DFT results

crystal & system & functional & max. bond angle Cl-Hf-O [deg] \\
\hline
gaseous HfCl3(OSiMe3)⁺ & doublet, cation of: trichloro(trimethylsiloxo)hafnium & ωB97X-D3(BJ) & 108 \\